Calculated properties

Si: silicon with 3 Si and 1 H added, in charge state +1, structure 714def
functional: PBEsol
relative energy (starting structure = 0): 0.00 eV

MoSe2: monolayer MoSe2 with 1 C, 1 O and 1 H added, and 1 Se removed, structure f17c6b
functional: PBEsol
relative energy (starting structure = 0): 0.16 eV

SiC: 4H-SiC with 4 C added and 1 Si removed, in charge state −2, structure 91eb3c
functional: PBEsol
relative energy (starting structure = 0): -8.46 eV

ZrO2: monoclinic ZrO2 with 1 C and 2 Y added, and 2 Zr removed, structure 95ed57
functional: r2SCAN
relative energy (starting structure = 0): -0.70 eV

GaN: GaN with 3 F added and 1 Ga removed, in charge state +1, structure e52953
functional: r2SCAN
relative energy (starting structure = 0): -0.54 eV

BN: monolayer hexagonal BN with 2 C and 2 O added, structure 7c6a8a
functional: PBEsol
relative energy (starting structure = 0): -1.67 eV

C: diamond with 1 B and 1 S added, and 4 C removed, structure 74bc39
functional: PBEsol
relative energy (starting structure = 0): -0.65 eV

Al2O3: the α-Al2O3(0001) surface with 2 Al and 2 F added, and 1 O removed, structure 4576d5
functional: PBEsol
relative energy (starting structure = 0): -1.09 eV

Ge: germanium with 2 C added and 3 Ge removed, structure 9fa0d1
functional: PBEsol
relative energy (starting structure = 0): -0.18 eV

Cu(100) slab with 2 extra Cu and 1 extra Si (model 876147)
functional: PBEsol
relative energy (starting structure = 0): -0.74 eV

SiO2: α-quartz with 2 O added, structure da75fe
functional: PBEsol
relative energy (starting structure = 0): -3.16 eV

Ru: the Ru(0001) surface with 1 N, 1 O, 1 Ru and 1 H added, structure 3993cb
functional: PBEsol
relative energy (starting structure = 0): 0.57 eV

MoS2: monolayer MoS2 with 1 Mo, 1 O and 2 H added, structure 3f6e79
functional: PBEsol
relative energy (starting structure = 0): -2.75 eV

monoclinic HfO2(−111) surface with an additional 2 F and 1 H (configuration 714177)
functional: PBEsol
relative energy (starting structure = 0): -2.01 eV

TiN: the TiN(001) surface with 3 O added, structure 0df35a
functional: PBEsol
relative energy (starting structure = 0): -2.29 eV